DFT results

Crystal & Symmetry & System & Theory & Remark & Result \\
\hline
In$_2$Cu$_2$Pd$_3$Ni & Fmmm, No. 69 & (111)-oriented surface, no spin & r2SCAN & - & surface energy 1.3 J m⁻² \\
Lu3GeV7WO24 & P1 & - & HSE06 & - & formation energy from the elements -2.7 eV atom⁻¹ \\
Li8HgSn11Br32 & C2/m & - & HSEsol & - & total magnetic moment per atom 0.0 Bohr magnetons per atom \\
LiBiO2(OH)2 & C2/m & - & r²SCAN+rVV10 & - & formation energy from the elements -1.3 eV atom⁻¹ \\
Nb$_8$Na$_{23}$O$_{32}$ & Cm, No. 8 & - & r2SCAN & the magnetic order is undecided & maximum magnetic moment on an individual atom 0.45 μB; μ_0M_s 0.01 T; ferromagnetic stabilization energy relative to the lowest competing magnetic order 0.0 meV per magnetic atom \\
Cd5Te4Se & P3m1 & (11-21) surface & r²SCAN+rVV10 & - & surface energy 0.4 J m⁻² \\
LiPa3O8 & I4/mmm & - & r2SCAN & - & STH binding energy 0.19 eV; ε$_{STH}$ − ε$_{VBM}$ 0.66 eV \\
Th2Tc2FeCoSi4 & Ibam & (001) surface & r2SCAN & - & work function φ 2.8 eV \\